First-principles data

Task: estimate the r²SCAN result for monoclinic KTi5S8 (C2/m).
Answer: minimum Ti–S interatomic distance 2.38 angstrom and minimum K–S interatomic distance 3.37 angstrom

Task: estimate the r²SCAN result for orthorhombic Ba2Pt(OH)8 (Pbca).
Answer: minimum O–H interatomic distance 0.96 angstrom, minimum Pt–O interatomic distance 2.01 angstrom and minimum Ba–O interatomic distance 2.72 angstrom

Task: estimate the r²SCAN result for hexagonal SrIrO3 (P63/mmc).
Answer: minimum Ir–O interatomic distance 2.02 angstrom and minimum Sr–O interatomic distance 2.77 angstrom

Task: estimate the r2SCAN+rVV10 result for C20H14O10Zn (P-1).
Answer: minimum H–O interatomic distance 0.99 angstrom, minimum H–C interatomic distance 1.08 angstrom, minimum C–O interatomic distance 1.23 angstrom, NN C–C separation 1.36 angstrom and minimum Zn–O interatomic distance 2.01 angstrom